First-principles data

1. Fm-3m Rh(111) on R-3c AlF3(0001): r2SCAN+rVV10 (remark: this method failed a lab check: work of separation) work of separation 0.69 J/m²
2. film of Ce (001) on Nb₂C (01−12): r2SCAN+rVV10 work of separation 3.22 J/m², work of adhesion (at most twice the metal's surface energy) 2.92 J/m², contact angle 0 degrees, spacing 1.92 Å